Simulation summary

compound  symmetry  case  method  remark  result
La3FeC3  Cmcm  (001) slab, slab thickness = 10.9 Å  DFT (PBEsol)  -  electron work function 2.75 eV
AuInBi  C2/m  -  OFR2  -  N(E) within ~0.4 eV of E_F 0.373 states/eV per atom
SrNiGe3  I4mm  (100) surface, 6.5 Å film  rev-vdW-DF2  -  electron work function 4.03 eV
BaAu2O2  Fddd  substitutional Sr on the Ba site (SrBa), site fraction 1/6  r2SCAN meta-GGA  -  substitution energy E_sub 0.20 eV
LaYPo2  P4/mmm  -  r2SCAN meta-GGA  doubtful: the cell and its end members may not have kept one structure  ΔE_mix vs. Fm-3m LaPo and Fm-3m YPo 28.10 meV per atom
ScSbSeTe2  C2/m  -  rVV10  without LO-TO splitting  highest optical phonon frequency at Γ 235 1/cm
MgAuCu2  P4/mmm  neutral Mg vacancy, 32-atom cell  HSE06 hybrid DFT  -  N(E) within ~0.4 eV of E_F 0.251 states/eV per atom
Zn12SbAs7O24  P1  -  DFT (PBEsol)  doubtful  directionally averaged hole effective mass (harmonic mean) 2.913 m0
MgCdZnTe3  Imm2  -  DFT (PBEsol)  -  directionally averaged hole effective mass (harmonic mean) 0.256 m0; Voigt–Reuss–Hill shear modulus 15.27 GPa; E_VRH 40.85 GPa; Poisson's ratio (Voigt–Reuss–Hill average) 0.338; longitudinal wave speed c_L in a polycrystal 3.496 km/s
Y3PSb2  I4/mmm  (100) slab, slab thickness = 6.3 Å  WC  doubtful: it includes the strain energy of another functional's geometry  surface energy 1.33 J/m2
Cd4LaZn  Pmma  -  r2SCAN meta-GGA  -  N(E) within ~0.4 eV of E_F 0.372 states/eV per atom
wurtzite CdSe  P63mc  C substituting for Se, 1 in 18  r2SCAN+D3(BJ)  doubtful: it includes the strain energy of another functional's geometry  substitution energy E_sub 6.46 eV
Hf3RhCo2  Cmmm  (100) slab, slab thickness = 4.5 Å  r2SCAN meta-GGA  -  N(E) within ~0.2 eV of E_F 0.810 states/eV per atom
YTlSeTe  P-6m2  (11-20) surface, 6.3 Å film  HSE06 hybrid DFT  -  computed electronic band gap 2.01 eV
CrGaAl2  I4/mmm  neutral Ga-on-Cr antisite, 32-atom cell, from the pure elements  r2SCAN meta-GGA  -  ΔE_f 1.95 eV
Sc3Ir2In3  P-62m  (10-10) slab, slab thickness = 12.8 Å  HISS  -  electron work function 3.61 eV
Ru2IrCo2  Cm  -  DFT (PBEsol)  -  lattice parameter along the a axis 4.539 Å; length of lattice vector b 2.622 Å; unit cell dimension c 10.55 Å; volumetric mass density 13.69 g/cm3; average nearest-neighbor distance 2.547 Å; average distance between Ir and its 12 nearest neighbours 2.626 Å
ordered Cd0.6Hg0.4S0.2Te0.8  R3m  -  PET-OMat-S (machine-learned potential)  -  elastic stiffness c44 12.25 GPa; Poisson's ratio (Voigt–Reuss–Hill average) 0.330; longitudinal wave speed c_L in a polycrystal 2.976 km/s; transverse wave speed c_T in a polycrystalline solid 1.499 km/s; Debye temperature derived from elastic moduli 153.8 K
Rb2CN2  C2/m  neutral Rb monovacancy (VRb), 35-site supercell, all Δμ = 0 relative to the elemental phases  SOGGA11  doubtful: it includes the strain energy of another functional's geometry  ΔE_f 0.71 eV
Ir3Co  I4/mmm  -  r2SCAN meta-GGA  -  net magnetic moment μ 0.66 μB/atom
MgPbS2  C2/m  (100) surface, 5.6 Å film  HSE06+BSE  -  ground-state direct-exciton binding energy 0.767 eV; lowest bright exciton energy 2.192 eV
Cr5BSi3  P63/mcm  Al substituting for Si, 1 in 12  MACE-MPA-0 (machine-learned potential)  -  substitution energy E_sub 0.55 eV
BaNiGe  Pnma  -  HSE06 hybrid DFT  -  computed electronic band gap 0.00 eV
Co3Pt  I4/mmm  (100) slab, slab thickness = 9.0 Å  HSEsol  doubtful: the cells may be in different spin or electronic states, so their differences needn't come from the stated change  net magnetic moment μ 1.64 μB/atom